Calculated properties

According to DFT (r2SCAN), Cs2SnP2 (Ibam) has a bulk elastic modulus of 19 GPa. According to r2SCAN+U, an AgCu3O2(110) slab (I4132, no. 214) has a surface energy per unit area of 0.7 J/m2. According to Meep, on r2SCAN with the gap of HSE06, Tl2AgBrCl2 (Pnma, no. 62) has a wire-grid PER at 193 nm of 36.0 dB and a wire-grid polarizer transmittance at 193 nm of 24 %. At the r2SCAN+U, with HSE06's ε∞ level, columbite-type NiV2O6 (Pbcn) shows a highest phonon frequency at Γ with the non-analytical term correction of 918 cm-1 and a static birefringence Δn(0) of 1.24. According to DFT (r2SCAN), NiIrO4 (Cmmm, no. 65) has an average volume per atom of 10 A^3/atom. At the DFT (r2SCAN) level, the (103) surface of La4TiV4O15 (C2/c) (remark: perhaps lowered by a distortion) shows a surface energy per unit area of 1.2 J/m2. According to r2SCAN+U, MgVO2 (R-3m, no. 166) has a maximum atomic magnetic moment μ_max of 2.16 Bohr magnetons, a μ_0M of 0.00 T and an energy of the lowest non-ferromagnetic order relative to the ferromagnetic state of -302 meV per magnetic atom. At the DFT (r2SCAN) level, CeHf7O16 (P2, no. 3) shows a bulk elastic modulus of 162 GPa.